{"compound": "MoSSe", "space_group": "Pm", "method": "r2SCAN+rVV10", "density [g/cm³]": 5.830, "mean distance to the nearest neighbour [Å]": 2.455, "lattice constant a [Å]": 5.869, "lattice constant b [Å]": 3.244, "lattice constant c [Å]": 12.39, "β of the conventional cell [°]": 92.36}
{"compound": "Hf₅Ta intermetallic", "space_group": "P-62m", "method": "r2SCAN meta-GGA", "density [g/cm³]": 13.75, "mean distance to the nearest neighbour [Å]": 3.067, "lattice constant a [Å]": 5.466, "lattice constant c [Å]": 5.010, "mean distance from the Hf site to its 12 nearest neighbours [Å]": 3.131}
{"compound": "Ba₃SrGe₂O₆", "space_group": "P-3m1", "method": "HSE06 hybrid DFT", "density [g/cm³]": 5.508, "mean distance to the nearest neighbour [Å]": 2.144, "lattice constant a [Å]": 6.067, "lattice constant c [Å]": 7.007, "mean distance from the Ge site to its 3 nearest neighbours [Å]": 1.839}
{"compound": "Ni₅Al₇ intermetallic", "space_group": "Amm2", "method": "DFT (PBEsol)", "density [g/cm³]": 5.216, "mean distance to the nearest neighbour [Å]": 2.438, "lattice constant a [Å]": 3.565, "lattice constant b [Å]": 5.488, "lattice constant c [Å]": 15.70, "mean distance from the Ni site to its 12 nearest neighbours [Å]": 2.604}
{"compound": "yttrium gold arsenide (YAu₃As₂)", "space_group": "C2/m", "method": "DFT (PBEsol)", "density [g/cm³]": 11.48, "mean distance to the nearest neighbour [Å]": 2.599, "lattice constant a [Å]": 15.70, "lattice constant b [Å]": 4.309, "lattice constant c [Å]": 7.588, "β of the conventional cell [°]": 110.8}
{"compound": "FeAu9Cu2", "space_group": "P4/mmm", "method": "DFT (PBEsol)", "density [g/cm³]": 17.16, "mean distance to the nearest neighbour [Å]": 2.809, "lattice constant a [Å]": 3.985, "lattice constant c [Å]": 11.92, "mean distance from the Au site to its 12 nearest neighbours [Å]": 2.815}
{"compound": "gallium aluminum arsenide (Ga₂AlAs₃)", "space_group": "Cm", "method": "HSE06 hybrid DFT", "density [g/cm³]": 4.735, "mean distance to the nearest neighbour [Å]": 2.454, "lattice constant a [Å]": 20.80, "lattice constant b [Å]": 4.005, "lattice constant c [Å]": 6.588, "β of the conventional cell [°]": 90.00}
{"compound": "Cd₇S₂Se₂Te₃", "space_group": "R-3m", "method": "r2SCAN meta-GGA", "density [g/cm³]": 6.757, "mean distance to the nearest neighbour [Å]": 2.869, "lattice constant a [Å]": 4.093, "lattice constant c [Å]": 70.74, "mean distance from the Cd site to its 6 nearest neighbours [Å]": 2.904}
{"compound": "Sr2RhFeSn2", "space_group": "P-4m2", "method": "DFT (PBEsol)", "remark": "not the ground state", "density [g/cm³]": 6.249, "mean distance to the nearest neighbour [Å]": 2.839, "lattice constant a [Å]": 4.579, "lattice constant c [Å]": 7.240, "mean distance from the Sn site to its 4 nearest neighbours [Å]": 2.646}
{"compound": "Ag₃Pd₅ intermetallic", "space_group": "C2/m", "system": "C2/m ordering, 54% unlike pairs", "method": "r2SCAN meta-GGA", "density [g/cm³]": 11.29, "mean distance to the nearest neighbour [Å]": 2.784, "lattice constant a [Å]": 19.09, "lattice constant b [Å]": 2.784, "lattice constant c [Å]": 4.891, "β of the conventional cell [°]": 104.3}
{"compound": "rubidium thallium lutetium chloride (Rb₂TlLuCl₆)", "space_group": "P4/mmm", "method": "r2SCAN meta-GGA", "density [g/cm³]": 3.557, "mean distance to the nearest neighbour [Å]": 2.838, "lattice constant a [Å]": 5.576, "lattice constant c [Å]": 11.46, "mean distance from the Lu site to its 2 nearest neighbours [Å]": 2.499}
{"compound": "VWS₃Se", "space_group": "R3m", "method": "rev-vdW-DF2", "density [g/cm³]": 6.260, "mean distance to the nearest neighbour [Å]": 2.403, "lattice constant a [Å]": 3.201, "lattice constant c [Å]": 36.77, "mean distance from the V site to its 6 nearest neighbours [Å]": 2.411}
{"compound": "Cs3InF6", "space_group": "I4/mmm", "method": "r2SCAN meta-GGA", "density [g/cm³]": 4.448, "mean distance to the nearest neighbour [Å]": 2.329, "lattice constant a [Å]": 6.781, "lattice constant c [Å]": 10.19, "mean distance from the In site to its 6 nearest neighbours [Å]": 2.092}
{"compound": "NbIr4Al", "space_group": "F-43m", "method": "r2SCAN meta-GGA", "density [g/cm³]": 15.52, "mean distance to the nearest neighbour [Å]": 2.701, "lattice constant a [Å]": 7.245, "mean distance from the Ir site to its 6 nearest neighbours [Å]": 2.562}
{"compound": "chromium indium carbide (Cr₂In₂C)", "space_group": "P6₃/mmc", "method": "DFT (PBEsol)", "density [g/cm³]": 7.981, "mean distance to the nearest neighbour [Å]": 2.314, "lattice constant a [Å]": 3.014, "lattice constant c [Å]": 18.28, "mean distance from the Cr site to its 3 nearest neighbours [Å]": 1.987}
{"compound": "Ta₆WPd intermetallic", "space_group": "I4/mmm", "method": "r2SCAN meta-GGA", "density [g/cm³]": 16.51, "mean distance to the nearest neighbour [Å]": 2.808, "lattice constant a [Å]": 4.562, "lattice constant c [Å]": 13.30, "mean distance from the Ta site to its 14 nearest neighbours [Å]": 3.014}
{"compound": "manganese nickel antimonide (MnNiSb₂)", "space_group": "P-3m1", "method": "r2SCAN meta-GGA", "remark": "not the ground state", "density [g/cm³]": 7.622, "mean distance to the nearest neighbour [Å]": 2.651, "lattice constant a [Å]": 4.081, "lattice constant c [Å]": 5.394, "mean distance from the Ni site to its 8 nearest neighbours [Å]": 2.651}
{"compound": "Hg7Se5Te2", "space_group": "R3m", "method": "r2SCAN meta-GGA", "density [g/cm³]": 7.777, "mean distance to the nearest neighbour [Å]": 2.699, "lattice constant a [Å]": 4.459, "lattice constant c [Å]": 76.41, "mean distance from the Hg site to its 4 nearest neighbours [Å]": 2.732}
{"compound": "MgF₂ (magnesium fluoride)", "space_group": "Cmce", "method": "r2SCAN meta-GGA", "density [g/cm³]": 2.910, "mean distance to the nearest neighbour [Å]": 1.990, "lattice constant a [Å]": 3.074, "lattice constant b [Å]": 5.279, "lattice constant c [Å]": 8.763, "mean distance from the Mg site to its 7 nearest neighbours [Å]": 2.146, "measured": "MgF2 (sellaite, P42/mnm): density = 3.18 g/cm³"}
{"compound": "Cu₂AlBSe₄", "space_group": "Ama2", "method": "r2SCAN meta-GGA", "density [g/cm³]": 5.162, "mean distance to the nearest neighbour [Å]": 2.192, "lattice constant a [Å]": 7.677, "lattice constant b [Å]": 7.689, "lattice constant c [Å]": 10.48, "mean distance from the Al site to its 4 nearest neighbours [Å]": 2.420}
{"compound": "ordered HgSi₀.₂₅Ge₀.₇₅", "space_group": "R3m", "method": "r2SCAN meta-GGA", "density [g/cm³]": 8.236, "mean distance to the nearest neighbour [Å]": 2.528, "lattice constant a [Å]": 3.892, "lattice constant c [Å]": 48.34, "mean distance from the Hg site to its 4 nearest neighbours [Å]": 2.811}
{"compound": "SnSi₂O₄", "space_group": "Pmc2₁", "method": "r2SCAN meta-GGA", "density [g/cm³]": 4.943, "mean distance to the nearest neighbour [Å]": 1.814, "lattice constant a [Å]": 5.374, "lattice constant b [Å]": 8.381, "lattice constant c [Å]": 7.128, "mean distance from the Si site to its first shell of neighbours [Å]": 1.816}
{"compound": "Au₂SO₃", "space_group": "P2₁/c", "method": "r2SCAN meta-GGA", "density [g/cm³]": 7.947, "mean distance to the nearest neighbour [Å]": 1.697, "lattice constant a [Å]": 5.020, "lattice constant b [Å]": 9.881, "lattice constant c [Å]": 9.105, "β of the conventional cell [°]": 118.7}
{"compound": "HgPbTe2", "space_group": "P-4m2", "method": "HSE06 hybrid DFT", "density [g/cm³]": 6.621, "mean distance to the nearest neighbour [Å]": 2.938, "lattice constant a [Å]": 4.817, "lattice constant c [Å]": 7.166, "mean distance from the Te site to its 4 nearest neighbours [Å]": 3.008}